crystal	system	functional	remark	surface stress along the 5.04 Å cell edge (tensile positive) [N/m]	τ⊥ (surface stress normal to the 5.04 Å cell edge, tension positive) [N/m]	shear surface stress abs(f12) (axis 1 along the 5.04 Å lattice vector) [N/m]
free-standing (100) slab of polar orthorhombic (Pca21) Hf0.5Zr0.5O2 with 6 cation layers	polar direction c, Hf/Zr/Hf/Zr plane sequence, each surface loses 1 O per 26 Å² cell and gains 2 Cl per O lost	r2SCAN+rVV10	not checked against measurements	-3.69	-1.93	0.16
free-standing (100) slab of antipolar orthorhombic (Pbca) HfO2 with 6 cation layers	indexed with a = 10.0 Å, b = 5.2 Å, c = 5.0 Å, 1 × (O → 2 Cl) per 26 Å² surface cell on each side	r2SCAN+rVV10	not checked against measurements	-4.41	-2.06	1.84